Computed values

| Formula | Case | Theory | Remark | a_iso(¹⁴N) [MHz] | ¹⁴N dipolar HFCC A_dip (A∥ = A_iso + 2A_dip) [MHz] |
|---|---|---|---|---|---|
| β-Si3N4 | substitutional Au on the Si site, charge -2, spin 1/2, about C1 symmetry, nucleus: N with 2 Si at 1.65 Å and 1 Au at 2.06 Å, 2.06 Å from the atom with the most spin | r2SCAN on HSE06 geometries | in a test radical the isotropic part was over 25% off the all-electron value | 6.25 | 3.82 |